Formula; System; Theory; Remark; Areal density of contacts from the film's Hf to the electrode's Ru [per nm²]; Shortest length of contacts from the film's Hf to the electrode's Ru [Å]; Mean length of contacts from the film's Hf to the electrode's Ru [Å]
short-circuited RuO₂(100)/Hf₀.₅Zr₀.₅O₂(001)/RuO₂(100) capacitor with a polar Pca2_1 film and O-terminated electrodes; 8 cation planes thick, ordered alloy, rutile RuO2 strained to fit the film, abrupt single-domain model, polarization counted from cubic fluorite, with 1/2 H added for each outermost cation at its top interface, polarized away from the top interface, at the interface that the polarization points away from; r2SCAN+rVV10; "not checked against measurements; the film reconstructed here"; 6.3; 3.04; 3.26